DFT results

Calculations on copper lead arsenide (CuPb2As3) in Cc, no. 9 with PET-MAD-S 1.6 (machine-learned potential) yield a bulk modulus of 52 GPa.
With PET-MAD-S 1.6+D3(BJ) (machine-learned potential), we obtain for BeNbOsGa intermetallic in F-43m, no. 216 a bulk modulus of 203 GPa.
With PBEsol, we obtain for Hf4AlSiC2 in P-6m2, no. 187 a bulk modulus of 156 GPa.
Calculations on CdB2SiO6 in R-3, no. 148 with PBEsol yield a bulk modulus of 171 GPa.
Calculations on Sr4SeTe2S in Cmmm, no. 65 with PBEsol yield a bulk modulus of 41 GPa.
With PET-OMat-S (machine-learned potential), we obtain for MoPd6Al intermetallic in P4/mmm, no. 123 a bulk modulus of 169 GPa.
With HISS, we obtain for tantalum tin selenide (TaSnSe2) in P-6m2, no. 187 a bulk modulus of 69 GPa.
Calculations on FeMnO3 in R-3 with PBEsol yield a bulk modulus of 183 GPa.